Computed values

At the rev-vdW-DF2 level, hcp Ti shows a shortest Ti-Ti distance of 2.856 Å.